LaRhPF (P4/nmm) | DFT-r2SCAN (remark: metallic, and in good metals electrons carry most of the heat) | ratio of bulk to shear moduli (K/G) 1.82 | longitudinal wave velocity 5.65 km s⁻¹ | transverse elastic wave velocity v_t 3.18 km s⁻¹ | average acoustic velocity 3.53 km s⁻¹ | T_D 410 K | κ_ph,min 1.0 W/(m K)
Ti3GaC (Pm-3m) | DFT-r2SCAN | elastic shear modulus 106 GPa | tensile modulus 261 GPa | Poisson's ratio 0.24 | calculated density 5.25 g/cm^3 | bulk modulus 164 GPa | universal elastic anisotropy index 0.25
MnRh2Ir5 (I4/mmm) | DFT-r2SCAN | saturation magnetic polarisation J_s 0.21 T | spin polarisation at the Fermi level 14 %
Mg3Ni2Ir3B (P-62m) | DFT-r2SCAN | interband part of Im ε(ω) at a photon energy of 0.5 eV 76 | interband part of Im ε(ω) at a photon energy of 0.75 eV 55 | interband part of Im ε(ω) at a photon energy of 1 eV 37 | interband part of Im ε(ω) at a photon energy of 1.25 eV 22 | interband part of Im ε(ω) at a photon energy of 1.5 eV 17 | interband part of Im ε(ω) at a photon energy of 2 eV 20
Rb3U3GeSe8 (R-3m) | r2SCAN+rVV10 | magnetic moment 0.47 μ_B/atom
HfZr3N2 (P-3m1) | DFT-r2SCAN | calculated bandgap energy 0.00 eV
AcMg2Au (Cmcm) | DFT-r2SCAN | ω_p 3.77 eV | RMS Fermi velocity 4.91 ×10⁵ m/s | λ × ρ_0 18.5 ×10⁻¹⁶ Ω m² | ω_p,min 3.29 eV | maximum plasma energy ħω_p 4.45 eV | ρ_0λ along the best axis 14.1 ×10⁻¹⁶ Ω m²
TmCoIn5 (P4/mmm) | DFT-r2SCAN | In 5p PDOS per atom integrated over occupied states 2.0 | occupied In 5p band center relative to the Fermi level -3.52 eV
MnPuF6 (Fm-3m) | r2SCAN+U | F 2p PDOS per atom integrated over occupied states 5.5 | mean energy of the filled fluorine 2p states measured from the valence band edge -4.33 eV
In2Ga2Sn (P4/mbm) | DFT-r2SCAN | density of states at the Fermi level with spin-orbit coupling 0.40 per eV per atom
Sn5Te6 (R-3m), recoil-free γ-ray resonance absorption by tin-119 | r2SCAN+rVV10 | mean IS (vs. CaSnO3 or SnO2) 3.06 mm/s
Ti2PdPtAl2 (P-6m2) | DFT-r2SCAN | shortest Pd–Al distance 2.55 angstrom | shortest Pt–Al distance 2.55 angstrom | NN Ti–Ti separation 2.67 angstrom